Formula & Space group & Case & Functional & Remark & Result \\
\hline
amorphous InGaZnO_x (In/Ga/Zn molar ratio 5/1/3) & - & O atom (neighbours Zn at 1.95 Å (which has 4 O), Ga at 2.06 Å (5 O), In at 2.10 Å (5 O), In at 2.34 Å (6 O)), defect-free, quenched sample 4, 1 eV broadening, energy scale calibrated to ZnO's measured peak & r2SCAN with half a core hole & not checked against measurements; a learned potential made the glass & absolute height of the 1st of 3 peaks in the oxygen K-edge absorption spectrum 1.22 Mb; cross section at the 2nd of 3 maxima in the O K-edge NEXAFS 0.99 Mb; oxygen K-edge X-ray absorption cross section at peak 3 of 3 0.53 Mb \\
4H-SiC & P6$_{3}$mc, hexagonal & silicon-site calcium ($\mathrm{Ca_{Si}}$), on the quasi-cubic site of Si, net spin 2 μB at charge 0 and 1 μB at charge -1 & DD-r2SCAN & the spin is unsure; from an extrapolated curve; such barriers missed their lab check, and real ones can be far lower & classical thermal barrier for electron capture from the 1D configuration-coordinate model, starting charge state 0 2.29 eV \\
monoclinic HfO2 & P21/c & Si on Hf's site next to a vacancy of Hf, charge -3, spin 1/2, about C1 symmetry, nucleus: Si with 4 O at 1.58 to 1.72 Å and 1 Hf at 2.84 Å, part of the defect, 3.41 Å from the atom with the most spin & r2SCAN on HSE06 geometries & the isotropic part lacks core polarization & Si-29 contact hyperfine constant 0.62 MHz; anisotropic ²⁹Si hyperfine constant b (A∥ = a + 2b) -0.36 MHz \\
clean ruthenium (0001) surface & - & reaction Hf(NMe2)4 → C8H23HfN4* + H* (by C-H scission; Hf(NMe2)4 = tetrakis(dimethylamido)hafnium) at a full inhibitor layer of trimethylamine (bound by NMe3 → C3H8N* + ½ H2; 3.2 per nm²), 1.57 nm² cell & r2SCAN+rVV10 & - & reacting C-H distance at the transition state 1.66 Å; reacting H-Ru distance at the transition state 1.64 Å; reacting C-Ru distance at the transition state 2.37 Å \\